Computed values

With DFT-PBEsol, we obtain for the (100) face of Sr2MnTeO6 (space group I4/m, tetragonal) (film thickness 5.6 Å) (remark: not the ground state) a surface energy per unit area of 0.4 J m⁻².